[optB88-vdW//rev-vdW-DF2] elementary step RhCl(CO)2* → Rh(CO)2* + Cl* on CO-covered Rh(211) with 7.5 preadsorbed CO per nm², slab cell with a surface area of 1.07 nm² (remark: the same calculation in rev-vdW-DF2 missed its lab check on clean surfaces' barriers; any barrier to entering the layer is left out): transition-state energy referenced to the vapour-phase reactant = -2.60 eV
[HSE] monoclinic gallium oxide, iron–calcium defect pair (FeGa–CaGa), charge -1, spin 5/2, on the Ga site with 6 O at a mean 2.00 Å and the Ga site with 6 O at a mean 2.00 Å, about C1 symmetry, nucleus: O with 2 Ga at 1.82 to 1.92 Å and 1 Fe at 1.98 Å, 1.98 Å from the atom with the most spin: isotropic ¹⁷O HFCC = -13.4 MHz, uniaxial hyperfine constant b of the oxygen-17 nucleus (A∥ = a + 2b) = -2.59 MHz, Voronoi atomic spin population ρ = 0.119 electrons, spin-up minus spin-down s occupation in the atom's PAW sphere = 0.008 electrons, p-orbital spin population in the atom's PAW sphere = 0.094 electrons
[r²SCAN] amorphous In-Ga-Zn oxide (In:Ga:Zn = 1:1:4), O atom (bonded to 2 In and 2 Zn; 3.79 Å from the defect) at interstitial H (charge -1; as a hydroxyl; nearest metals Ga at 2.5 Å, Zn at 2.6 Å, Zn at 2.6 Å, Zn at 2.9 Å and Ga at 2.9 Å) (remark: such values missed their lab check; a learned potential made the glass; it may ionize in a larger cell; metals trap two of the electrons, and in HSE06 such forms are almost never as stable as charge +1): ¹⁷O quadrupolar coupling constant C_Q = -2.21 MHz, EFG asymmetry parameter η = 0.19
[r²SCAN ΔSCF on r²SCAN+rVV10 geometries] 1 ML H(fcc)/Ru(0001), O atom (bonded to C and Si; one of 3 alike) of intact adsorbed (3-aminopropyl)triethoxysilane, adsorbate coverage of 0.63 per nm² (remark: its lab check passed, but had no case like this; at best metastable, as a reacted form is lower; the hole is probably overscreened in this small cell): O 1s core-level binding energy (CLBE, Fermi-level reference, aligned to one measured peak) = 532.65 eV
[binary-encounter-Bethe (BEB) theory on G0W0 levels//ωB97X-D3(BJ)] gaseous AsH2(OH), name: hydroxyarsine (remark: this method missed its lab check): peak electron-impact TICS = 6.67 Å²
[PBEsol on HSE06 geometries] ordered Hf0.5Zr0.5O2 (Pc), scandium–carbon defect pair (ScHf–CO), polar orthorhombic phase, Hf and Zr in alternate (001) planes, charge 0, spin 1/2, on the O site with 2 Hf and 1 Zr at a mean 2.11 Å, about C1 symmetry, nucleus: O with 1 C at 1.39 Å, 1 Sc at 2.05 Å and 1 Zr at 2.12 Å, 1.39 Å from the atom with the most spin (remark: this charge is never the stable one): isotropic ¹⁷O HFCC = -6.90 MHz, uniaxial hyperfine constant b of the oxygen-17 nucleus (A∥ = a + 2b) = -25.7 MHz, ¹⁷O quadrupole coupling constant = -6.25 MHz, Voronoi atomic spin population ρ = 0.158 electrons
[HSE06 on r²SCAN geometries] amorphous InZnO_x (In/Zn = 2/1), O atom (bonded to 3 In and 1 Zn; 3.96 Å from the defect) at interstitial H (charge -1; as H on metal; nearest metals Zn at 1.7 Å, In at 2.0 Å, Zn at 2.5 Å, In at 3.1 Å and In at 3.3 Å) (remark: such values missed their lab check; a learned potential made the glass; usually not the lowest form at this charge; includes a lasting rearrangement of the glass): ¹⁷O quadrupolar coupling constant C_Q = 2.58 MHz
[r²SCAN] substitutional W on the Al sublattice at the Al3Sc(111)/N-terminated wurtzite AlN(000-1) coincidence interface, solute at the most open of the Al sites, 1.16 nm² of interface per solute, matching 4:13 surface unit cells, rotated 13.9°, AlN at 3.2% and 3.2% strain (remark: not checked against measurements; an idealized interface, with no sites tried inside the AlN): bulk-to-segregation-site energy difference for the solute, substitutional in bulk Al3Sc as reference (negative = exothermic segregation) = 0.16 eV
[RPBE//r²SCAN+rVV10] ZnCl2 (bulk) (Pna21), etch reaction ZnCl2(s) + 2 Htfac(g) → Zn(tfac)2(g) + 2 HCl(g) (tfac = trifluoroacetylacetonate) (remark: only r2SCAN+rVV10 has a lab check's verdict): energy of the overall reaction per atom removed = 1.09 eV
[HISS] H at an interstitial site in a-SnO2, site mean (remark: a learned potential made the glass; not checked against measurements): lowest single-hop barrier for proton transfer to another O, charge +1 = 0.66 eV
[DD-RSH-CAM] Bi3SbTe6 (R-3m), silver interstitial (Ag_i), ordered phase of the alloy (remark: a lower state may be missing; this method missed its lab check): highest thermodynamically stable charge state = 1 e, lowest stable charge state = 0.00 e
[r²SCAN] amorphous In-Ga-Zn oxide (In:Ga:Zn = 1:1:2), Zn atom (bonded to 4 O; 2.95 Å from the defect) at an O vacancy with one H 2.4 Å away (charge -1; as H on metal; the missing O was bonded to 1 In, 1 Ga and 2 Zn; the metals nearest to the vacant site are Zn at 1.5 Å, Zn at 1.6 Å, In at 2.0 Å, Ga at 3.0 Å and Ga at 3.6 Å) (remark: not checked against measurements; a learned potential made the glass; it may ionize in a larger cell; metals trap two of the electrons, and in HSE06 such forms are almost never as stable as charge +1; includes a lasting rearrangement of the glass; without the cell's charged background, about 0.2 eV higher per unit of positive charge; with the core hole its sign may differ): initial-state Zn 1s core-level binding energy shift relative to the Zn average in the defect-free film = -0.51 eV, defect-induced initial-state shift in the Zn 1s binding energy of the same atom = 0.02 eV
[G0W0@ωB97X-D3(BJ)//ωB97X-D3(BJ)] gaseous PtS2, name: platinum disulfide (remark: not checked against measurements; spin-contaminated): binding energy of occupied level 1, counted from the highest, with levels of like energy grouped = 9.7 eV, binding energy of occupied level 2, counted from the highest, with levels of like energy grouped = 10.3 eV, binding energy of occupied level 3, counted from the highest, with levels of like energy grouped = 10.8 eV, binding energy of occupied level 4, counted from the highest, with levels of like energy grouped = 11.1 eV, binding energy of occupied level 5, counted from the highest, with levels of like energy grouped = 13.1 eV, binding energy of occupied level 6, counted from the highest, with levels of like energy grouped = 14.3 eV
[HSE] interstitial H near the interface of SiO2 on Si(001) (model 2), 1.4 Å into the Si from interface 1, bonded to 2 Si at charge +1, bonded to 1 Si at charge -1, Fermi level at the VBM of Si, against H2 molecules (remark: one site in one model; includes a wider rearrangement of the stack; not checked against measurements): formation energy (q = 0) = 0.70 eV, formation energy (q = -1) = 1.61 eV
[PBEsol on HSE06 geometries] monoclinic hafnium oxide (P2_1/c), aluminum–aluminum defect pair (AlHf–AlHf), charge -1, spin 1/2, about C1 symmetry, nucleus: Al with 6 O at 1.87 to 2.03 Å, part of the defect, 1.92 Å from the atom with the most spin (remark: this charge is never the stable one): ²⁷Al nuclear quadrupole coupling constant (NQCC) = 3.49 MHz, Voronoi atomic spin population ρ = -0.006 electrons
[HSE] InGaZnO4 (P2/m), Li on Zn's site next to Mg on Zn's site, Ga and Zn ordered in rows, charge +1, spin 1, about Cs symmetry, nucleus: Ga with 5 O at 1.87 to 2.12 Å, 1.92 Å from the atom with the most spin, mean of 2 alike (remark: the isotropic part lacks core polarization): gallium-69 hyperfine parameter along the principal axis of weakest coupling = -40.0 MHz, middle principal value of A(⁶⁹Ga) by magnitude = -41.1 MHz, gallium-69 hyperfine parameter along the principal axis of strongest coupling = -42.3 MHz